- Ta₂O₅ (tantala) [Cmmm, #65], uniaxial strain ∥ [010]: -1%: DFT (PBE) (remark: without LO-TO splitting) top zone-centre optical mode 844 cm^-1
- ordered Mo₀.₅W₀.₅S₂ [P6̄m2, #187], +1% equibiaxial strain in (0001): PBE+D3(BJ) softest optical mode frequency at q = 0 (negative if unstable) 31.88 cm^-1